| Compound | Symmetry | Theory | Electronic density of states near the Fermi level (within about 0.2 eV) [states/eV per atom] |
|---|---|---|---|
| AuSnBi | I4mm | N12-SX | 0.324 |